Calculated properties

Calculations on a Zn atom (neighbours O at 1.80, 1.82 and 2.12 Å; nearest metal Zn at 2.80 Å; 2.61 Å from the defect) at an O vacancy (charge +1; the missing O was bonded to 2 Ga and 2 Zn; nearest metals Zn at 1.8 Å, Ga at 2.1 Å, Ga at 2.4 Å, Zn at 2.6 Å and Ga at 3.1 Å) in amorphous InGaZnO4 of low density (5.53 g/cm³) with DFT-r2SCAN (remark: a learned potential made the glass; this form is never the stable one in HSE06) yield a l = 0 component of the spin population in the atom's PAW augmentation sphere of -0.002 electrons, an α minus β p-electron population in the atom's PAW sphere of -0.002 electrons and a d-projected spin population within the atomic PAW sphere of 0.004 electrons.